Computed values

Crystal & Symmetry & Functional & Average DOS within approximately ±0.4 eV of the Fermi level [states/eV per atom] \\
\hline
monoclinic NbW$_2$S$_3$Te$_3$ & Cm, #8 & rVV10 & 0.372 \\